First-principles data

a free-standing (111) film of 5 cation layers cut from monoclinic (P21/c) HfO2, bare; r2SCAN+rVV10 (remark: this method missed its lab check); Δd_1,2/d_bulk (cation layers counted from the surface, average of both surfaces) -0.3 %; Δd_2,3/d_bulk (cation layers counted from the surface, average of both surfaces) 0.2 %
free-standing (10-11) film of 4 cation layers cut from hexagonal (P-3m1) La2O3, indexed on a 3.9 × 3.9 × 6.1 Å cell, bare; r2SCAN+rVV10 (remark: this method missed its lab check); Δd_1,2/d_bulk (cation layers counted from the surface, average of both surfaces) 0.6 %; Δd_2,3/d_bulk (cation layers counted from the surface, average of both surfaces) -2.2 %
a free-standing (111) film of 5 cation layers cut from polar orthorhombic (Pca21) ZrO2, polar axis c, with 1 × (F⁻ added on the positive face and H⁺ added on the negative face) per 46 Å² cell; r2SCAN+rVV10 (remark: not checked against measurements); bulk-referenced out-of-plane strain between cation planes 1 and 2 (labeled from the face with positive bound polarization charge) 0.1 %; bulk-referenced out-of-plane strain between cation planes 2 and 3 (labeled from the face with positive bound polarization charge) -0.1 %; bulk-referenced out-of-plane strain between cation planes 3 and 4 (labeled from the face with positive bound polarization charge) 0.1 %; bulk-referenced out-of-plane strain between cation planes 4 and 5 (labeled from the face with positive bound polarization charge) -0.4 %
free-standing (001) slab of polar orthorhombic (Pca21) Hf0.5Zr0.5O2 with 12 cation layers, polar axis c, Hf and Zr in alternate planes, bare, faces named by its polarization as cut; r2SCAN+rVV10 (remark: this method missed its lab check; the film left that phase as it relaxed, and what it became depends on the search); bulk-referenced out-of-plane strain between cation planes 1 and 2 (labeled from the face with positive bound polarization charge) 8.0 %; bulk-referenced out-of-plane strain between cation planes 2 and 3 (labeled from the face with positive bound polarization charge) 4.6 %; bulk-referenced out-of-plane strain between cation planes 3 and 4 (labeled from the face with positive bound polarization charge) 4.4 %; bulk-referenced out-of-plane strain between cation planes 4 and 5 (labeled from the face with positive bound polarization charge) 4.8 %; bulk-referenced out-of-plane strain between cation planes 5 and 6 (labeled from the face with positive bound polarization charge) 4.0 %; bulk-referenced out-of-plane strain between cation planes 6 and 7 (labeled from the face with positive bound polarization charge) 2.7 %
free-standing wurtzite (P6_3mc) AlN(11-20) slab with 10 cation layers, with 4 H2O taken up on each face per 27 Å² cell; r2SCAN+rVV10 (remark: not checked against measurements); Δd_1,2/d_bulk (cation layers counted from the surface, average of both surfaces) 2.2 %; Δd_2,3/d_bulk (cation layers counted from the surface, average of both surfaces) -1.1 %; Δd_3,4/d_bulk (cation layers counted from the surface, average of both surfaces) 0.6 %; Δd_4,5/d_bulk (cation layers counted from the surface, average of both surfaces) -0.3 %; Δd_5,6/d_bulk (cation layers counted from the surface, average of both surfaces) 0.3 %
unsupported (110) thin film of I41/amd anatase TiO2 with a thickness of 8 metal-atom layers, bare; r2SCAN+rVV10 (remark: this method missed its lab check); Δd_1,2/d_bulk (cation layers counted from the surface, average of both surfaces) -42.7 %; Δd_2,3/d_bulk (cation layers counted from the surface, average of both surfaces) 27.9 %; Δd_3,4/d_bulk (cation layers counted from the surface, average of both surfaces) -19.5 %; Δd_4,5/d_bulk (cation layers counted from the surface, average of both surfaces) 18.5 %
free-standing fluorite-type CeO2 (Fm-3m) nanosheet with (111) faces and 6 cation layers, bare; r2SCAN+rVV10 (remark: this method missed its lab check); Δd_1,2/d_bulk (cation layers counted from the surface, average of both surfaces) -0.7 %; Δd_2,3/d_bulk (cation layers counted from the surface, average of both surfaces) 0.1 %; Δd_3,4/d_bulk (cation layers counted from the surface, average of both surfaces) 0.0 %
a free-standing (100) film of 4 cation layers cut from θ (C2/m) Al2O3, indexed on a 11.8 × 2.9 × 5.6 Å cell, bare; r2SCAN+rVV10 (remark: this method missed its lab check); Δd_1,2/d_bulk (cation layers counted from the surface, average of both surfaces) -0.1 %; Δd_2,3/d_bulk (cation layers counted from the surface, average of both surfaces) -1.5 %
free-standing wurtzite (P6_3mc) ZnO(10-10) slab with 6 cation layers, 2×1 cell, with 1 × (O replaced by 2 Cl) on each face per 34 Å² cell; r2SCAN+rVV10 (remark: not checked against measurements); Δd_1,2/d_bulk (cation layers counted from the surface, average of both surfaces) 1.3 %; Δd_2,3/d_bulk (cation layers counted from the surface, average of both surfaces) 0.1 %; Δd_3,4/d_bulk (cation layers counted from the surface, average of both surfaces) 0.1 %